ordered MgSe₀.₅S₀.₅ in Cm, No. 8 by GGA-PBE (remark: doubtful: it includes the strain energy of another functional's geometry) → mixing enthalpy with respect to P63mc MgSe and P63mc MgS 3.809 meV/atom